Calculations on a freestanding sheet of GeC (germanium carbide) with HSE06 yield an electron affinity of 2.42 eV. Calculations on a (001)-oriented surface of rock-salt lutetium nitride (11.8 Å film) with PBE+rVV10L yield an electron affinity of 3.23 eV. Calculations on a (0001)-oriented surface of GaAlO3 in R-3, No. 148 (13.4 Å film) with WC yield an electron affinity of 3.11 eV. With revPBE, we obtain for a (100)-oriented surface of Cu2NCl in C2, No. 5 (9.5 Å film) an electron affinity of 5.52 eV. With PBE, we obtain for a (100)-oriented surface of ZrO2 (zirconium dioxide) in Pca2_1, No. 29 (10.5 Å film) an electron affinity of 3.68 eV. Measurements on ZrO2 (phase not stated) find an electron affinity of 2.5 eV. Calculations on a (100)-oriented surface of LiZnPS4 (lithium zinc thiophosphate) in I-4, No. 82 (11.4 Å film) with HSE06@PBE yield an electron affinity of 3.24 eV. Calculations on a freestanding sheet of Cd3Br4Cl2 in P-1, No. 2 (2 layers) with HSE06@PBE yield an electron affinity of 3.78 eV. With LAK, we obtain for a (11-20)-oriented surface of GaAlNP in P3m1, No. 156 (7.0 Å film) an electron affinity of 3.94 eV. Calculations on a freestanding sheet of BiSbSeS2 with PBE+D3(BJ) yield an electron affinity of 5.11 eV. Calculations on the (100) surface of SnSi3 in Pmn21 (8.1 Å film, hydrogen-capped) with WC yield an electron affinity of 3.55 eV. With r2SCAN, we obtain for a (010)-oriented surface of Al3P2As in Imm2, No. 44 (11.8 Å film) an electron affinity of 4.32 eV. Calculations on the (11-20) surface of CdInAlO4 in R3m (8.3 Å film) with PBE+D3 yield an electron affinity of 4.68 eV.